Calculated properties

formula	space group	system	method	remark	result
reduced-density amorphous InGaZnO4 (ρ = 5.24 g cm⁻³)	-	O atom (bonded to 1 In, 2 Ga and 1 Zn at 1.85 to 2.34 Å), no defects, quench #3	HSE06 on r2SCAN geometries	such values missed their lab check; a learned potential made the glass	C_Q (e²qQ/h) of ¹⁷O 3.53 MHz
(NH2 + H)/AlN(10-10) at a coverage of one NH2 on each surface Al and one H on each surface N	-	reaction N-AlMe(OiPr)* + N → N-AlMe(OCMe2)* + NH (hydrogen abstraction by a radical; following N-H* + AlMe2(OiPr) → N-AlMe(OiPr)* + CH4; the grafted Al is bonded to one N and one NH2 of the surface), lateral cell size 0.93 nm²	r2SCAN+rVV10	not checked against measurements	ΔE‡ relative to the adsorbed reactants 0.38 eV; ETS relative to the separated reactants 0.27 eV; ΔE‡_rev (adsorbed products → TS) 0.19 eV; effective barrier with desorption included (largest climb from any state to a later one along the reaction path) 0.47 eV
gaseous MoPhF5	-	-	PBE0-D3(BJ)	-	Mo-L bond length (L bound through C) 2.106 Å; shortest Mo-F distance, centre to ligand 1.834 Å; upper end of the range of central Mo to ligand F distances 1.844 Å; IAO charge on the central Mo 2.17 e; QTAIM charge on the central Mo 2.96 e
Co	Fm-3m, cubic	-	r2SCAN on rescaled PBEsol geometries	not checked against measurements	ballistic conductance per cross-sectional area of the bulk crystal for [1-21] transport at room temperature 1.27 ×10¹⁵ S/m²